cubic Ti₁₆Co₁₃ [I4̄3m] was studied in DFT-r2SCAN, where its maximum local magnetic moment equals 1.44 Bohr magnetons, its Js equals 0.00 T, its magnitude of the spin polarization at the Fermi level equals 0.00 % and its magnetic energy difference ΔE = E_other − EFM (lowest-energy other order) equals -5 meV per magnetic atom.